WC run on orthorhombic PdAg₂ZnAl₄ intermetallic (Amm2), +1.6% biaxial strain in the (010) plane finished: V/N = 15.9 Å³ per atom
r2SCAN run on monoclinic ordered Sn₀.₂₅Si₀.₇₅O₂ (C2/m), -0.5% biaxial strain in the (100) plane finished: conduction-band effective mass = 0.40 mₑ
PET-OMat-S (machine-learned potential) run on trigonal CoPt₃Cu₂ intermetallic (P3m1), -4.5% biaxial strain in the (11-20) plane finished: strain energy per atom = 61.00 meV per atom, avg. in-plane stress (+ = tension) = -15.17 GPa
LDA run on tetragonal tantalum zirconium carbide Ta₂ZrC₃ (I4/mmm) finished: mean density of states in a window of roughly ±0.2 eV centred on EF = 0.299 states/eV per atom
PBE run on hexagonal tantalum nitride TaN (P6₃/mmc), on the lattice of HfN finished: mean density of states in a window of roughly ±0.2 eV centred on EF = 0.273 states/eV per atom
PBE run on GeSiO4 (Pmn21) finished: conduction-band effective mass = 0.36 mₑ
r²SCAN+rVV10 run on hexagonal InGaSeTe (P-6m2) finished: V/N = 30.0 Å³ per atom
PBEsol run on tetragonal strontium barium lead sulfide SrBaPb₂S₆ (I-42m) finished: a-axis lattice constant = 6.921 angstrom, unit cell dimension c = 11.60 angstrom, crystal density = 4.969 g/cm3, mean nearest-neighbor separation = 2.601 angstrom, shortest bond length from Ba to its first coordination sphere = 3.168 angstrom, longest Ba–neighbour distance in the first coordination sphere = 3.461 angstrom
GFN1-xTB (tight binding) run on orthorhombic niobium tungsten molybdenum selenide Nb₂WMoSe₈ (Pmm2), -0.5% biaxial strain in the (010) plane finished: mean density of states in a window of roughly ±0.4 eV centred on EF = 0.601 states/eV per atom, strain energy per atom = 0.323 meV per atom, avg. in-plane stress (+ = tension) = -0.622 GPa
PBEsol run on orthorhombic yttrium gallium aluminum nitride YGaAlN₃ (Imm2) finished: hole effective mass (harmonic mean over directions) = 0.407 mₑ
PET-OMAD-S+D3(BJ) (machine-learned potential) run on Rb2NaBiCl6 (P4/mmm), +2% biaxial strain in the (001) plane finished: strain energy per atom = 5.250 meV per atom, avg. in-plane stress (+ = tension) = 1.278 GPa
PBE run on nisbite (NiSb₂), -1% biaxial strain in the (010) plane finished: longest Ni–neighbour distance in the first coordination sphere = 2.580 angstrom, (010) out-of-plane strain = 0.570 %